DFT results

[r²SCAN with HSE06 band edges] PZT 50/50 (Pb2ZrTiO6) (#99), Al_Ti (remark: further charges may be stable): transition level above valence band (0/-1) = 0.42 eV, transition level below conduction band (0/-1) = 3.05 eV
[r²SCAN+rVV10 with HSE06 band edges] high-temperature germanium diselenide, Sb_Ge, on the 4e position, fractional coordinates 0.16, 0.5, 0.3: emission width at 300 K (electron capture at charge +1) = 0.38 eV
[r²SCAN+rVV10 with HSE06 band edges] Sr4As2O (#139), V_Sr, 4c position, (x, y, z) = (0, 0.5, 0), growth chemical potentials minimizing the defect's E_form (remark: further charges may be stable): formation energy with Fermi level at valence band top (charge -1) = 2.38 eV, formation energy with Fermi level at valence band top (charge -2) = 2.80 eV
[r²SCAN] GaAl7N8 (#8), V_Al (q = 0), Wyck. 4b, frac. coords. 0.33 0.25 0.17, Al-rich environment: defect formation energy = 9.52 eV
[r²SCAN with HSE06 band edges] γ-yttrium disilicate (#14), Si_i, under the most favorable growth conditions for the defect (remark: further charges may be stable): formation energy with Fermi level at valence band top (charge -2) = 15.06 eV, formation energy with Fermi level at valence band top (charge -3) = 22.30 eV, formation energy with Fermi level at valence band top (charge -4) = 28.63 eV
[r²SCAN] Ba3MoN4 (#61), V_Mo (q = 0), Mo-rich growth conditions: change of net moment = 0.0 μB
[r²SCAN] 1T-lithium vanadium disulfide(10-11), top layer Li, then S: work function = 3.53 eV
[r²SCAN+rVV10] UHTeBr (#160): layer thickness between outermost nuclei = 4.03 Å, layer strain when freed = 0.0 %, layer spacing in the crystal = 7.30 Å, shortest contact between layers = 3.99 Å
[r²SCAN] W2.5V2.5Si3 (#140), configurationally random alloy: energy of formation = -0.43 eV/atom
[r²SCAN with HSE06 band edges] Ru3Al2Si3 (#2), N_Si, most favourable growth environment for this defect, position 2i, (x, y, z) = (0.27, 0.03, 0.52) (remark: further charges may be stable): formation energy with Fermi level at valence band top (charge -3) = 5.44 eV
[r²SCAN with HSE06 band edges] chalcopyrite BeGeN2, O_N: unpaired electrons (charge +1) = 0.00, unpaired electrons (charge 0) = 1, unpaired electrons (charge -1) = 0.00
[r²SCAN with HSE06 band edges] LuY3O6 (#5), Mg_Y, Wyckoff 4c, x = 0.0, y = 0.28, z = 0.25: emission width at 300 K (electron capture at charge 0) = 0.62 eV
[r²SCAN+rVV10 with HSE06 band edges] Cu2CdSiTe2Se2 (#42), V_Si, under the most favorable growth conditions for the defect: formation energy with Fermi level at valence band top (charge +2) = 1.99 eV, formation energy with Fermi level at valence band top (charge -3) = 4.42 eV, formation energy with Fermi level at valence band top (charge -4) = 6.22 eV
[r²SCAN] Bi2Cu2O2TeSe(101) (#99), top layer Bi, then O, from the bulk band edges: electron affinity = 3.57 eV
[HSE06] CuGaTeSe (I212121), (101) surface, ending in Te over Ga, from the bulk band edges: ionization energy = 5.28 eV
[r²SCAN] ReAl6(110) (#63), top layer Al, then 2 Al: outer atoms move out from slab middle (Al) = -0.09 Å
[DD-RSH-CAM] CdGa4Sb4Se (#160), Si_Ga, Wyckoff site 3a, x = 0, y = 0, z = 0.6: transition level above valence band (+1/0) = 0.91 eV, transition level below conduction band (+1/0) = 0.00 eV
[r²SCAN with HSE06 band edges] AgZn3GaS5 (#1), F_S, Wyckoff site 1a, x = 0.1, y = 0.13, z = 0.4: zero phonon line (hole capture at charge -1) = 1.68 eV, relaxation energy (hole capture at charge -1) = 0.63 eV, mean phonon energy (hole capture at charge -1) = 22 meV, lower bound on the Huang Rhys factor (hole capture at charge -1) = 28.9, classical barrier to nonradiative capture (hole capture at charge -1) = 0.44 eV, emission peak if radiative (hole capture at charge -1) = 1.05 eV
[r²SCAN with HSE06 band edges] GeSi7 (P-43m), C on Ge's site, in the growth that favours it most: formation energy with Fermi level at valence band top (charge 0) = 2.04 eV
[HSE06] Na3AlH6 (P21/c), (001) surface, ending in H over 2 Na, from the bulk band edges: electron affinity = 1.04 eV
[r²SCAN+rVV10 with HSE06 band edges] KNaTe (#62), F_Te: zero phonon line (hole capture at charge 0) = 2.04 eV, relaxation energy (hole capture at charge 0) = 0.57 eV, mean phonon energy (hole capture at charge 0) = 21 meV, lower bound on the Huang Rhys factor (hole capture at charge 0) = 26.8, classical barrier to nonradiative capture (hole capture at charge 0) = 0.95 eV, emission peak if radiative (hole capture at charge 0) = 1.47 eV
[r²SCAN] MgV2O6 (C2/c), (11-1) surface, ending in O over V, from the bulk band edges: ionization energy = 8.89 eV
[r²SCAN+rVV10] K3NbS4(001) (#62), top layer S, then 2 K: tensile surface stress averaged over directions = 0.5 N/m
[DD-RSH-CAM] 2H-tungsten diselenide, In_W (remark: further charges may be stable): zero phonon line (electron capture at charge 0) = 0.85 eV, relaxation energy (electron capture at charge 0) = 0.09 eV, mean phonon energy (electron capture at charge 0) = 17 meV, lower bound on the Huang Rhys factor (electron capture at charge 0) = 5.1, classical barrier to nonradiative capture (electron capture at charge 0) = 1.64 eV, emission peak if radiative (electron capture at charge 0) = 0.76 eV